Simulation summary

Task: estimate the DFT-PBEsol result for a (110) film of Ir2CoGe4 (about 10 Å thick (on the ordered crystal's own axes), with Al for the outermost Ge).
Answer: D(E) averaged from about 0.2 eV below to about 0.2 eV above EF 0.611 states/eV per atom

Q: What does v2-sregTM give for a neutral Mo interstitial in MoReS3Te [Pm] (24-atom cell)?
A: The D(E) averaged from about 0.4 eV below to about 0.4 eV above EF is 0.502 states/eV per atom.

Task: estimate the rVV10 result for a sheet of CoTeS [P3m1] (2 layers).
Answer: D(E) averaged from about 0.2 eV below to about 0.2 eV above EF 0.593 states/eV per atom

Task: estimate the DFT (LDA) result for Ge3NO4F3 [R3].
Answer: computed band gap Eg 1.68 eV

Task: estimate the DFT-HSE06 result for MgZn3S2Te2 [P3m1].
Answer: computed widest gap in the density of states around EF 1.053 eV and computed HOMO-LUMO energy gap ΔEHL 1.053 eV

Task: estimate the PET-OMat-S (machine-learned potential) result for Ga13N2 [R-3m].
Answer: volume per atom 20.5 Å^3/atom

Q: What does PET-OMat-S (machine-learned potential) give for Mg5Bi [P-62m]?
A: The volume per atom is 24.4 Å^3/atom.

Task: estimate the DFT-r2SCAN result for a (11-20)-oriented surface of Ca2MgO3 [P-3m1] (slab thickness = 4.9 Å).
Answer: ionization potential (IP) 3.77 eV

Q: What does DFT-r2SCAN give for a neutral Cl vacancy (site 1 of 2) in Na2PbCdCl6 [R3] (30-atom cell)?
A: The average nearest-neighbor outward relaxation at the defect site is -0.050 Å and the maximum change in position of a host atom is 0.478 Å.

Task: estimate the DFT (LDA) result for the (10-11) surface of Ta2W [P-3m1] (9.2 Å film).
Answer: work function 3.75 eV

Task: estimate the BEEF-vdW result for a (110)-oriented surface of NbCo2Ga [Fm-3m] (slab thickness = 4.2 Å).
Answer: work function 4.45 eV

Q: What does DFT-r2SCAN give for a substitutional Pd impurity at the B site (Pd(B)) in c-boron monoarsenide (1 of 27 replaced) (remark: doubtful)?
A: The total spin magnetic moment of the cell is 0.184 μ_B and the largest atomic spin magnetic moment is 0.032 μ_B.

Q: What does DFT-PBEsol give for a film, in (11-20) orientation, of MnFe2Co (around 7 angstroms thick, outermost manganese swapped out for palladium) (remark: doubtful)?
A: The work function is 4.42 eV.

Task: estimate the vdW-DF3-opt1 result for MgZn6S6Se [R3m].
Answer: computed widest gap in the density of states around EF 1.460 eV and computed HOMO-LUMO energy gap ΔEHL 1.460 eV

Q: What does r2SCAN+D3(BJ) give for a substitutional Li impurity at the Zn site (Li(Zn)) in Sr2ZnIn2 [C2/m] (1 of 6 replaced)?
A: The substitution energy E_sub is 0.21 eV.

Q: What does PET-OMAD-S+D3(BJ) (machine-learned potential) give for Ga2AlAs3 [C2] (remark: without LO-TO splitting)?
A: The highest Γ-point phonon frequency is 365 cm⁻¹.